Relaxed structures from a DFT study of Ga on Ti's site next to interstitial H in TiO2 (P42/mnm)

They can include metastable forms, forms that only their symmetry keeps from distorting, and reference structures, such as a clean host or a free molecule. Many lattices were held, and may come from another functional. Learned potentials proposed many of the starting structures, and made any amorphous part.

A supercell with the defect (1 Ga, 1 H, 96 O and 47 Ti atoms, charge -1, net moment 1 μB), relaxed in HSE06:
145
Lattice="0 9.1924 8.8595 9.1924 0 -8.8595 0 9.1924 -8.8595" pbc="T T T"
O 7.804 7.774 -14.769
Ti 6.926 6.969 -13.308
O 5.519 8.319 -13.307
O 8.304 10.074 -13.293
Ti 6.926 11.418 -13.305
Ti 9.104 4.56 -11.822
O 7.792 7.794 -11.811
Ti 4.564 9.191 -11.794
O 6.009 10.601 -11.821
O 7.787 12.379 -11.819
Ti 9.148 13.805 -11.804
O 8.29 5.499 -10.336
Ti 6.893 6.884 -10.33
O 5.489 8.304 -10.337
O 3.701 10.084 -10.338
O 8.295 10.09 -10.332
Ti 6.888 11.501 -10.343
O 5.493 12.891 -10.335
O 8.304 14.677 -10.34
O 7.794 3.194 -8.861
O 5.992 6.018 -8.861
O 7.787 7.794 -8.865
Ti 4.604 9.202 -8.866
O 6 10.604 -8.861
O 7.785 12.379 -8.861
O 7.791 16.948 -8.855
O 3.224 7.828 -8.791
Ti 9.153 9.15 -8.805
Ti 2.27 6.947 -7.451
O 8.137 0.801 -7.393
Ti 6.869 2.524 -7.394
O 5.474 3.74 -7.385
O 3.69 5.494 -7.377
O 8.291 5.495 -7.39
Ti 6.832 6.865 -7.375
O 0.902 8.301 -7.355
O 5.501 8.309 -7.373
O 3.702 10.102 -7.369
O 8.297 10.081 -7.383
Ti 2.272 11.447 -7.391
Ti 6.865 11.548 -7.397
O 5.488 12.895 -7.384
O 8.282 14.652 -7.37
Ti 6.919 15.942 -7.386
O 5.991 1.431 -5.913
O 3.188 3.201 -5.908
O 7.794 3.195 -5.92
Ti 4.534 4.607 -5.904
O 1.396 5.985 -5.875
O 5.986 6.01 -5.909
O 3.197 7.79 -5.879
O 7.788 7.787 -5.903
Ti 4.535 9.147 -5.905
Ti 9.14 9.197 -5.878
O 1.369 10.592 -5.932
O 5.998 10.601 -5.902
O 3.187 12.384 -5.901
O 7.786 12.38 -5.902
Ti 4.567 13.798 -5.888
O 5.993 15.191 -5.903
Ti 0.134 9.124 -5.815
Ti 6.854 11.434 -4.461
O 0.887 12.883 -4.452
O 3.713 0.918 -4.439
Ti 2.354 2.31 -4.399
O 5.488 3.712 -4.436
O 3.702 5.485 -4.423
O 8.278 5.486 -4.444
Ti 2.29 6.794 -4.44
Ti 6.904 6.902 -4.42
O 0.911 8.287 -4.404
O 5.49 8.301 -4.422
O 3.692 10.084 -4.427
O 8.293 10.086 -4.435
Ti 2.309 11.575 -4.403
O 5.492 12.893 -4.435
O 3.706 14.68 -4.447
O 8.296 14.677 -4.424
Ti 2.324 16.038 -4.366
Ti 4.709 4.588 -2.96
O 5.998 5.995 -2.958
O 7.79 7.783 -2.959
Ti 4.565 9.183 -2.978
O 1.398 10.599 -2.952
O 5.992 10.6 -2.958
O 3.182 12.386 -2.963
O 1.369 15.151 -3.04
O 6 15.2 -2.955
O 3.235 17.015 -3.038
O 3.19 3.19 -2.949
O 1.416 6.003 -2.943
O 3.205 7.788 -2.94
Ti 0.008 9.226 -2.87
O 7.786 12.392 -2.95
Ti 4.711 13.773 -2.924
Ti 2.257 2.339 -1.466
O 0.894 3.703 -1.475
O 3.707 5.488 -1.47
Ti 2.325 6.89 -1.499
O 0.895 8.306 -1.473
O 5.505 8.311 -1.474
O 3.696 10.096 -1.48
O 8.281 10.087 -1.498
Ti 6.97 11.385 -1.471
Ti 2.317 11.451 -1.465
O 0.893 12.895 -1.481
O 5.479 12.914 -1.473
O 3.704 14.68 -1.49
Ti 2.284 16.101 -1.486
O 0.906 17.484 -1.52
Ti 6.924 6.97 -1.442
O 1.393 1.418 0.012
O 3.188 3.192 -0.003
Ti 4.54 4.612 0.001
Ti 0.067 4.675 0.011
O 1.403 6.007 -0.012
O 5.994 5.995 -0.004
O 3.209 7.795 0.002
Ti 4.647 9.221 0.013
O 1.403 10.598 -0.002
O 5.984 10.623 -0.003
O 3.184 12.393 -0.005
Ti 0.058 13.769 -0.022
Ti 4.487 13.797 -0.039
Ga 0.043 18.357 -0.023
O 1.368 15.161 0.071
O 0.9 3.718 1.471
O 3.699 5.488 1.473
Ti 2.348 6.982 1.504
O 0.895 8.302 1.472
O 5.547 8.352 1.472
H 7.381 9.376 1.468
O 3.701 10.095 1.47
Ti 2.255 11.423 1.501
O 0.889 12.872 1.487
Ti 0.06 4.654 2.946
O 1.402 6.008 2.928
O 3.216 7.804 2.92
Ti 4.642 9.215 2.949
O 1.407 10.591 2.953
Ti 0.022 13.746 2.975
O 0.892 8.308 4.421
O 0.889 12.887 4.438
Ti 0.078 9.167 5.902
O 1.406 10.599 5.904
